At the DFT-r2SCAN level, NaAgCd4Ga2Se8 (space group Pm) shows a conduction-band effective mass of 0.12 m_0.
At the DFT-r2SCAN level, trigonal ordered ZnSe$_{0.5}$Te$_{0.5}$ (space group P3m1) shows a conduction-band effective mass of 0.13 m_0.
According to DFT-r2SCAN, Pb4GeSe3Te2 (space group R3m) has a conduction-band effective mass of 0.19 m_0.
At the DFT (LDA) level, trigonal BSeF (space group P3m1) (remark: doubtful) shows a conduction-band effective mass of 0.39 m_0.
According to HLE17, orthorhombic Mg$_{2}$Cd$_{2}$ZnTe$_{5}$ (space group Imm2) has a conduction-band effective mass of 0.17 m_0.
According to vdW-DF2, SbGaO2S (space group P4mm) has a conduction-band effective mass of 0.37 m_0.
According to GAM, hexagonal AsSCl (space group P6$_{3}$mc) has a conduction-band effective mass of 0.48 m_0.
According to r2SCAN+rVV10, monoclinic Pb$_{2}$Sn$_{2}$SeS$_{2}$Te (space group Cm) (remark: doubtful) has a conduction-band effective mass of 0.16 m_0.
According to DFT-r2SCAN, tetragonal CsRbPdH$_{4}$ (space group P-4n2) has a conduction-band effective mass of 1.06 m_0.
At the DFT-r2SCAN level, rhombohedral KCa$_{2}$InI$_{6}$ (space group R3) shows a conduction-band effective mass of 0.82 m_0.
At the r2SCAN+D3(BJ)-ATM level, monoclinic NaSbTi$_{2}$O$_{6}$ (space group C2/m) shows a conduction-band effective mass of 1.42 m_0.
At the DFT-PBEsol level, orthorhombic Hf$_{2}$N$_{2}$Se (space group Immm) (remark: doubtful) shows a conduction-band effective mass of 0.40 m_0.